First-principles data

ZnSnO3 (space group #29) by PBE+D3(BJ) (remark: doubtful: it includes the strain energy of another functional's geometry) → ΔHf -1.57 eV atom⁻¹
ordered Mg0.5Zn0.5O (space group #25), Pmm2 atomic arrangement by r2SCAN → ΔHf -2.28 eV atom⁻¹